Calculated properties

Task: estimate the DFT-r2SCAN result for Li$_{13}$In$_3$ (Fd$\bar{3}$m, No. 227).
Answer: shortest Li–Li distance 2.74 Å and nearest-neighbour bond length d(Li–In) 2.88 Å

Task: estimate the DFT-r2SCAN result for Hf$_6$CuP$_2$ (P$\bar{6}$2m, No. 189).
Answer: Hf-5d N(E$_F$) per eV per Hf atom 0.81, Cu-3d N(E$_F$) per eV per Cu atom 0.26 and P-3p N(E$_F$) per eV per P atom 0.10

Task: estimate the DFT-r2SCAN result for Nb$_2$WMo$_2$ (Cmcm, No. 63).
Answer: mean Nb Bader volume 14.7 Å3, mean W Bader volume 18.9 Å3 and mean Mo Bader volume 17.2 Å3

Task: estimate the r2SCAN + spin-orbit coupling result for ordered RuSe$_{0.5}$S$_{1.5}$ (P2$_1$, No. 4).
Answer: r2SCAN+SOC band gap 0.69 eV

Q: What does DFT-r2SCAN give for MgRuSn (Imma, No. 74)?
A: The Ru-4d N(E$_F$) per eV per Ru atom is 0.77, the Sn-5s N(E$_F$) per eV per Sn atom is 0.030 and the Sn-5p N(E$_F$) per eV per Sn atom is 0.31.

Task: estimate the DFT-r2SCAN result for ZnCrN2 (Pna21).
Answer: resistivity–mean free path product along the worst axis 300 ×10⁻¹⁶ Ω m² and degree of spin polarization of the current 100 %

Task: estimate the r2SCAN+rVV10 result for FrAmPo2 (R-3m).
Answer: americium 6d occupation number per atom 1.8, occupied Am 6d band center relative to the Fermi level -2.95 eV, americium 5f occupation number per atom 6.6, occupied Am 5f band center relative to the Fermi level -0.64 eV, polonium 6p occupation number per atom 4.6 and occupied Po 6p band center relative to the Fermi level -1.56 eV

Q: What does DFT-r2SCAN give for KTlSc$_2$S$_4$ (P$\bar{6}$m2, No. 187)?
A: The in-plane (ab) electron effective mass is 0.74 m_e and the electron effective mass along the c axis is 2.5 m_e.